Simulation summary

Task: estimate the r²SCAN result for a neutral Au vacancy in BaMgAuZn (space group R3m) (32-atom cell).
Answer: density of states within about 0.4 eV of the Fermi level 0.596 states/eV per atom

Q: What does GGA-PBEsol give for Co substituting for Rh in Rh2NiSn (space group Fm-3m) (1 in 16)?
A: The density of states within about 0.4 eV of the Fermi level is 1.220 states/eV per atom, the net spin moment of the cell is 8.032 μB and the largest spin moment on one atom is 1.351 μB.

Q: What does DFT-LDA give for BaCuAlSi2 (space group I-4m2)?
A: The density of states within about 0.4 eV of the Fermi level is 0.267 states/eV per atom.

Q: What does r²SCAN+rVV10 give for manganese replacing iridium (next to 12 Ir) in RuIr7 (space group Fm-3m) (1 of 28 replaced)?
A: The density of states within about 0.4 eV of the Fermi level is 0.909 states/eV per atom, the spin polarisation near the Fermi level is -0.41 % and the largest spin moment on one atom is 3.519 μB.

Q: What does r²SCAN+SOC give for hafnium replacing niobium in VNb2TaC4 (space group P4/mmm) (1 of 8 replaced) (remark: doubtful: the cells may differ in a second way, such as a distortion that only some of them made, so their differences needn't come from the stated change)?
A: The density of states within about 0.4 eV of the Fermi level is 0.422 states/eV per atom.

Q: What does r²SCAN+SOC give for a neutral interstitial boron atom in Ba3Zn4Ge2 (space group C2/m) (27-atom supercell)?
A: The density of states within about 0.4 eV of the Fermi level is 0.498 states/eV per atom.

Q: What does r²SCAN give for Co3Ag (space group Pmmn)?
A: The density of states within about 0.4 eV of the Fermi level is 0.728 states/eV per atom, the spin polarisation near the Fermi level is -62.69 %, the shear modulus (Hill average) is 47.97 GPa, the Young's modulus (Hill average) is 128.4 GPa, the largest spin moment on one atom is 2.013 μB and the Poisson's ratio (Hill average) is 0.338.

Task: estimate the mBEEF result for MgFeO2 (space group P4/mmm).
Answer: density of states within about 0.4 eV of the Fermi level 0.528 states/eV per atom, spin polarisation near the Fermi level -99.99 %, largest spin moment on one atom 3.669 μB and energy of mixing from FeO and MgO in the Fm-3m structure 49.91 meV/atom

Q: What does vdW-DF give for Sr4Zn3Ge (space group Pmm2)?
A: The density of states within about 0.4 eV of the Fermi level is 0.737 states/eV per atom.

Measurements on FePt3 (Pm-3m) find an ordered moment of 3.3 μB (for Fe).
Task: estimate the v2-sregTM result for FePt3 (space group P4/mmm).
Answer: density of states within about 0.4 eV of the Fermi level 0.848 states/eV per atom and largest spin moment on one atom 3.329 μB

Q: What does r²SCAN give for TaNbVN3 (space group P3m1)?
A: The density of states within about 0.4 eV of the Fermi level is 0.138 states/eV per atom.

Task: estimate the GGA-PBEsol result for cobalt replacing nickel in MnPd6Ni (space group P4/mmm) (1 of 4 replaced).
Answer: density of states within about 0.4 eV of the Fermi level 1.263 states/eV per atom, spin polarisation near the Fermi level -22.44 %, net spin moment of the cell 25.65 μB and largest spin moment on one atom 3.914 μB